Mo3S4Se2, atomically thin sheet by HSE06 -> E_vac − E_VBM 6.08 eV
ordered Sr0.5Ca0.5TiO3 (#123), at a pressure of 8 GPa by PBEsol -> V/N 11.1 Å3/atom
IrFeCTe (#31) by revPBE -> total magnetic moment per atom 0.00 μB per atom
ordered TaW0.5Mo0.5S4 (#25), uniaxial ε_[100] = +2.4%, ε⊥ = 0 by PBE+D3(BJ) -> ⟨dNN⟩ 2.427 Å, shortest center-to-vertex distance in the Ta coordination polyhedron 2.454 Å, largest Ta–ligand distance in the first coordination shell 2.463 Å
4H-zinc(II) sulfide, (0001) biaxial strain, ε = +0.75% by LDA -> calculated E_gap 2.06 eV; vs observed: unstrained ZnS (4H, P63mc): band gap 3.85 eV
LaLiGa3 intermetallic (#119), at the lattice parameters of LaCuGa3 by PBEsol -> N(E) within ~0.2 eV of EF 0.304 states/eV per atom
BaSr2Ru3O9 (barium strontium ruthenium oxide) (#123), -3% [100] uniaxial strain by PBE -> c lattice constant 12.09 Å, volumetric mass density 6.681 g/cm³, ⟨dNN⟩ 2.131 Å, shortest center-to-vertex distance in the Ba coordination polyhedron 2.795 Å
AlCl3, sheet, -2% biaxial strain in its plane by PBEsol -> E_vac − E_CBM 2.21 eV